Calculated properties

Crystal; Symmetry; Method; Result
Zr2Ti3In3; Immm, orthorhombic; DFT (r2SCAN); "states at the Fermi level per eV per atom of its element (Zr 4d) 0.88; states at the Fermi level per eV per atom of its element (Ti 3d) 0.71; states at the Fermi level per eV per atom of its element (In 5s) 0.013; states at the Fermi level per eV per atom of its element (In 5p) 0.14"
SrCa2F; Fd-3m, cubic; r²SCAN+rVV10; "shear modulus 15.0 GPa; Young's modulus 37.7 GPa; Poisson ratio 0.26; density 2.13 g/cm³; hydrostatic bulk modulus 25.9 GPa; universal anisotropy index 0.05"